DFT (PBEsol) run on Sr2RuNbO6 [P4/mmm] finished: magnetic moment = 0.11 Bohr magnetons per atom